Calculated properties

formula; symmetry; case; method; remark; energy cost of the true interstitial over the most stable form, where it replaces a host atom on its site [eV]
HfB2; P6/mmm; Zn migration by the interstitial mechanism; PBEsol on r2SCAN geometries; not checked against measurements; 3.09